DFT results

1. W4Mo3TaB4 (#38): r²SCAN density 13.94 g/cm³, mean nearest-neighbour (NN) spacing 2.331 Å, unit cell dimension a 4.789 Å, unit-cell parameter b 7.871 Å, c 7.884 Å, average distance from Ta to its 15 nearest neighbors 2.787 Å
2. Al4Mo(100) slab (#87), 13.1 Å thick film: GGA-PBEsol calculated VBM–CBM gap 0.00 eV
3. Ga6InAs7 (#146), point defect Bi_As (site 2 of 3), 1 out of 14: HSE06 (remark: doubtful: it includes the strain energy of another functional's geometry) ΔE_sub 1.26 eV
4. AgBC4PN3 (#160): HSE06 B0 31 GPa
5. Zn2Cd5Se7 (#160), point defect Bi_Se (site 3 of 7), 1 out of 21: GGA-PBEsol (remark: doubtful: this method may have relaxed the cell to another structure than the given one) ΔE_sub 2.42 eV
6. MnW4(100) slab (#87), 3.4 Å thick film: GGA-PBEsol magnetic moment per atom 0.50 μ_B/atom
7. InPtRh2 (#139), neutral point defect In_Pt, 32 atoms per supercell: r²SCAN DOS within ~0.4 eV of EF 0.921 states/eV per atom
8. Cu7Ni3(100) slab (#12), 12.4 Å thick film: LDA DOS within ~0.2 eV of EF 0.677 states/eV per atom